Computed values

1. a-InGaZnO4 at a low density of 5.53 g/cm³, O atom (bonded to 2 In and 2 Ga; 3.18 Å from the defect) at an O vacancy holding one H (charge -1; as H on metal; the missing O was bonded to 2 In and 1 Zn; nearest metals In at 2.0 Å, In at 2.1 Å, Zn at 2.7 Å, Zn at 3.5 Å and In at 3.6 Å): r2SCAN (remark: such values missed their lab check; a learned potential made the glass; it may ionize in a larger cell; metals trap two of the electrons, and in HSE06 such forms are almost never as stable as charge +1) quadrupole coupling C_Q of ¹⁷O 1.76 MHz, field-gradient asymmetry η 0.06
2. isolated Pd adatom on Pd(100): PBEsol distance to the nearest Pd atom (at its lowest site) 2.60 Å, height above the clean surface's outermost atom (at its lowest site) 1.66 Å, Bader charge (at its lowest site) 0.00 e, magnitude of its Hirshfeld spin moment (at its lowest site) 0.00 μB
3. bare monoclinic HfO2(-111), ordered monolayer of the alcohol C10H5F17O (R-OH → RO* + H*, R = 1H,1H,2H,2H-perfluorodecyl, H* on a surface anion), 2.29 molecules per nm², 1 per cell: rev-vdW-DF2 (remark: this kind of calculation missed its lab check) monolayer thickness (from the uncoated surface's top atom to the molecules', not counting H) 9.3 Å
4. unsupported monoclinic θ-Al2O3(001) film (C2/m, 6 cation layers), indexed on a 11.8 × 2.9 × 5.6 Å cell, 2×1 cell, with 1 × (O replaced by 2 F) on each face per 34 Å² cell: one-shot HSE06 on r2SCAN+rVV10 orbitals and geometries (remark: not checked against measurements) surface energy (mean of both faces, relative to the crystal and free HF and H2O at 0 K) 0.80 J/m², energy relative to the bulk α (corundum, R-3c) phase and free HF and H2O at 0 K 188.0 meV per cation, energy of the crystal that it was cut from relative to the bulk α (corundum, R-3c) phase 45.1 meV per cation, energy change from the bare film (per O replaced by 2 F, taking up HF and giving off H2O, negative if favorable) -3.302 eV, change in ionisation energy from the bare film (from the bulk band edge, mean of both faces) 0.43 eV
5. C absorbed interstitially below the stepped Mo(321) surface, C areal density 1.8 nm⁻², energetically preferred site in the top 2.15 Å of the solid: RPBE on rescaled rev-vdW-DF2 geometries (remark: the same calculation in rev-vdW-DF2 missed its lab check on pure metals) absorption energy (C taken from gaseous CH4 minus 2 H2, negative if exothermic) 2.12 eV, energy relative to C on the surface 0.78 eV
6. amorphous SiO2 with 4.1 OH per nm², reaction O-[C2H6ClSi]* + MoO2Cl2 → O-MoOCl2(O[C2H6ClSi])* at a full inhibitor layer of dichlorodimethylsilane (bound by SiMe2Cl2 + H* → SiC2H6Cl* + HCl; 2.8 per nm²), less one molecule per cell,, 1.45 nm² cell, gas at 10 Pa: transition-state theory on optB88-vdW//r2SCAN+rVV10 (remark: not checked against measurements; an unconfirmed saddle; one patch of a glass that a learned potential made; the slab has a lower form; with estimated vibrations) log10 of the rate constant of the reaction from the adsorbed state in s⁻¹ (400 °C) -1.8
7. gaseous MnO(OH)⁻, anion of: hydroxooxomanganese: ωB97M-V//ωB97X-D3(BJ) ground-state spin multiplicity 6
8. 6-cation-layer rutile (P42/mnm) TiO2(101) slab in vacuum, biaxial strain ε = -2%, bare surfaces: HSE06 on r2SCAN+rVV10 geometries (remark: this method missed its lab check; the k-mesh can miss a band edge) ionisation energy (from the bulk band edge, mean of both faces) 7.68 eV